DFT results

formula & space group & case & functional & remark & result & experiment \\
\hline
La3Lu & Imm2 & - & DFT (PBEsol) & - & calculated band gap 0.00 eV & - \\
AlInGa2N2As2 & Pc, No. 7 & m/n superlattice, m = 2, n = 2 & WC & - & cell volume per atom 17.7 Å³/atom & - \\
cobalt oxide (CoO$_{2}$) & - & sheet, two layers, turned 180°, O over Co & DFT-LDA & - & density of states within about 0.2 eV of the Fermi energy 0.878 states/eV per atom; near-E$_{F}$ spin polarization -51.33 %; largest single-site spin moment (m$_{max}$) 0.618 Bohr magnetons & - \\
WSeTe & - & sheet, two layers, turned 180°, Te over Se & DFT-LDA & doubtful & electron affinity (EA) 4.75 eV & - \\
MoSeTe & - & sheet & HSE06 hybrid DFT & - & calculated E$_{g}$ (direct) 1.923 eV & - \\
Pd2SnPtTe4 & Pm & 1 + 1 superlattice & DFT (PBEsol) & - & enthalpy of formation -0.25 eV per atom & - \\
monoclinic Rb$_{2}$Li$_{2}$SeS & P2$_{1}$/m & 2 + 2 superlattice & PET-OMat-S (machine-learned potential) & - & K$_{0}$ 22 GPa & - \\
rhombohedral bismuth scandium iron oxide (Bi$_{2}$ScFeO$_{6}$) & R3 & 1 + 1 superlattice & SevenNet-l3i5 (machine-learned potential) & - & K$_{0}$ 103 GPa & - \\
cubic CsGeBr$_{3}$ & Pm-3m & - & r2SCAN meta-GGA & - & enthalpy of formation -1.34 eV per atom & - \\
monoclinic PtPdTe$_{2}$SeS & Pm & 1 + 1 superlattice & r2SCAN meta-GGA & - & density of states within about 0.4 eV of the Fermi energy 0.337 states/eV per atom & - \\
tetragonal Al$_{2}$SbAs & P-4m2 & 1 + 1 superlattice & mBJ & - & calculated band gap 1.37 eV & - \\
trigonal Pt-Ni-Cu compound PtNiCu & P3m1 & - & r2SCAN+rVV10 & - & magnetic moment per atom 0.31 μB per atom & - \\
tetragonal LaGdGe$_{2}$Sn$_{2}$ & I-4m2 & 1 + 1 superlattice & LDA+U & - & magnetic moment per atom 1.20 μB per atom & - \\
orthorhombic strontium gallium silicide (SrGaSi) & Pmma & 1 + 1 superlattice & revPBE+D3(BJ) & - & density of states within about 0.4 eV of the Fermi energy 0.435 states/eV per atom & - \\
hexagonal SiC & P-6m2 & - & LAK & doubtful & hole eff. mass (directional harmonic avg.) 0.774 m₀ & SiC (6H, P63mc): hole mass = 1 m_e (single overall value) \\
orthorhombic Co$_{2}$NiPtGe$_{2}$Si$_{2}$ & Pmm2 & 1 + 1 superlattice & DFT (PBEsol) & - & enthalpy of formation -0.37 eV per atom & - \\
tetragonal FeCo$_{2}$BSn & P4/mmm & - & DFT (PBE) & - & cell volume per atom 11.7 Å³/atom & - \\
platinum telluride (PtTe$_{2}$) & - & sheet & PBE+D3(BJ) & - & enthalpy of formation -0.17 eV per atom & - \\
trigonal Mo$_{4}$S$_{3}$Se$_{4}$Te & P3m1 & - & PBE+D3(BJ) & - & lattice parameter a 3.255 Å; cell length c 25.16 Å; mass per unit volume 6.644 g/cm3; mean nearest-neighbour distance 2.483 Å; average distance between Mo and its 6 nearest neighbours 2.506 Å & - \\
BiSbSe$_{3}$ & - & sheet, two layers, turned 180°, Se over Se & r2SCAN meta-GGA & doubtful: it includes the strain energy of another functional's geometry & bilayer binding energy -0.005 J/m² & - \\
monoclinic tin chloride (SnCl$_{4}$) & P2/c & - & r2SCAN+D3(BJ) & doubtful & m$_{e}$* 0.83 m₀ & - \\
CuI & - & sheet, two layers, parallel, I over Cu & r2SCAN+D3(BJ) & - & electron affinity (EA) 2.61 eV & - \\
tungsten sulfide (WS$_{2}$) & - & sheet, two layers, turned 180°, S over W & rev-vdW-DF2 & - & bilayer binding energy 0.356 J/m² & - \\
BiSbTe3 & - & sheet, two layers, parallel, Te over Te & PBE+D3(BJ) & - & calculated E$_{g}$ (direct) 0.810 eV & - \\
TiS2 & - & sheet, two layers, parallel, S over Ti & PBE+D3(BJ) & doubtful & density of states within about 0.2 eV of the Fermi energy 0.143 states/eV per atom & - \\
indium telluride (InTe) & - & sheet, two layers, turned 180°, Te over In & PBE+D3(BJ) & - & bilayer binding energy 0.298 J/m² & - \\
tetragonal BaSrTiSnO$_{6}$ & P4/mmm & 2 + 2 superlattice & DFT-LDA & - & m$_{e}$* 0.62 m₀ & - \\
lead mercury telluride (PbHgTe$_{2}$) & - & sheet, two layers, turned 180°, Te over Te & DFT-LDA & doubtful & ionization potential (IP) 5.36 eV & - \\
orthorhombic tungsten titanium oxide (WTiO$_{4}$) & Cmmm & - & DFT (PBEsol) & - & density of states within about 0.4 eV of the Fermi energy 0.567 states/eV per atom & - \\
InSe & - & sheet, two layers, parallel, Se over In & HSE06 hybrid DFT & - & calculated E$_{g}$ (direct) 1.865 eV & - \\
PtSSe & - & sheet & r2SCAN+rVV10 & doubtful & electron affinity (EA) 4.87 eV & - \\
orthorhombic lanthanum yttrium nickel carbide (LaYNi$_{2}$C$_{4}$) & Pmm2 & 1 + 1 superlattice & DFT (PBEsol) & doubtful: it includes the strain energy of another functional's geometry & enthalpy of formation -0.30 eV per atom & - \\